DFT results

At the r²SCAN level, Ni₂MnCa₂ (C2/m, monoclinic) shows a net magnetic moment μ of 0.00 μB per atom.
According to r²SCAN, Sn₁₂YbNa₁₀ (I4̄3m, cubic) has an E_g (r2SCAN, no SOC) of 0.55 eV.